First-principles data

When Pd16S7 in I-43m (r2SCAN structure) is calculated with LAK, the ballistic conductance per area (across the (001) plane) is 0.266 ×10¹⁵ S/m², the ballistic conductance per area (across the (110) plane) is 0.272 ×10¹⁵ S/m² and the ballistic conductance per area (across the (111) plane) is 0.269 ×10¹⁵ S/m². When cubic SrRu4Sb12 in Im-3, no. 204 (r²SCAN geometry) is calculated with LAK, the ballistic conductance per area (across the (001) plane) is 0.130 ×10¹⁵ S/m², the ballistic conductance per area (across the (110) plane) is 0.135 ×10¹⁵ S/m² and the ballistic conductance per area (across the (111) plane) is 0.138 ×10¹⁵ S/m². When orthorhombic YNiSi in Pnma, no. 62 (geometry optimized at the r²SCAN level, axis convention b < a < c) is calculated with GGA-PBEsol, the ballistic conductance per area (across the (001) plane) is 0.378 ×10¹⁵ S/m², the ballistic conductance per area (across the (100) plane) is 0.387 ×10¹⁵ S/m², the ballistic conductance per area (across the (010) plane) is 0.631 ×10¹⁵ S/m², the ballistic conductance per area (across the (110) plane) is 0.572 ×10¹⁵ S/m², the ballistic conductance per area (across the (101) plane) is 0.386 ×10¹⁵ S/m² and the ballistic conductance per area (across the (011) plane) is 0.591 ×10¹⁵ S/m². When orthorhombic CaPtSb in Pnma, no. 62 (geometry optimized at the r²SCAN level, axis convention b < a < c) is calculated with r²SCAN + SOC, the ballistic conductance per area (across the (001) plane) is 0.296 ×10¹⁵ S/m², the ballistic conductance per area (across the (100) plane) is 0.284 ×10¹⁵ S/m², the ballistic conductance per area (across the (010) plane) is 0.500 ×10¹⁵ S/m², the ballistic conductance per area (across the (110) plane) is 0.443 ×10¹⁵ S/m², the ballistic conductance per area (across the (101) plane) is 0.293 ×10¹⁵ S/m² and the ballistic conductance per area (across the (011) plane) is 0.457 ×10¹⁵ S/m². When orthorhombic YMoC2 in Pnma, no. 62 (geometry optimized at the r²SCAN level, axis convention b < a < c) is calculated with HSE, the ballistic conductance per area (across the (111) plane) is 0.366 ×10¹⁵ S/m². We ran r²SCAN on La2Sn5 in Cmmm (r2SCAN structure, axes a < c < b) and found that its ballistic conductance per area (across the (001) plane) is 0.303 ×10¹⁵ S/m², its ballistic conductance per area (across the (100) plane) is 0.326 ×10¹⁵ S/m², its ballistic conductance per area (across the (010) plane) is 0.195 ×10¹⁵ S/m², its ballistic conductance per area (across the (110) plane) is 0.325 ×10¹⁵ S/m², its ballistic conductance per area (across the (101) plane) is 0.302 ×10¹⁵ S/m² and its ballistic conductance per area (across the (011) plane) is 0.302 ×10¹⁵ S/m². We ran LAK on orthorhombic LiSr2Ge3 in Fddd, no. 70 (r2SCAN-optimized geometry with lattice parameters a < b < c) (remark: its Fermi surface is small, so slight doping could change this greatly) and found that its ballistic conductance per area (across the (001) plane) is 0.0327 ×10¹⁵ S/m², its ballistic conductance per area (across the (100) plane) is 0.0358 ×10¹⁵ S/m², its ballistic conductance per area (across the (010) plane) is 0.0554 ×10¹⁵ S/m², its ballistic conductance per area (across the (110) plane) is 0.0435 ×10¹⁵ S/m², its ballistic conductance per area (across the (101) plane) is 0.0357 ×10¹⁵ S/m² and its ballistic conductance per area (across the (011) plane) is 0.0484 ×10¹⁵ S/m². We ran r²SCAN on cubic Laves phase Au2Pb (r²SCAN geometry) and found that its ballistic conductance per area (across the (001) plane) is 0.169 ×10¹⁵ S/m², its ballistic conductance per area (across the (110) plane) is 0.178 ×10¹⁵ S/m² and its ballistic conductance per area (across the (111) plane) is 0.180 ×10¹⁵ S/m².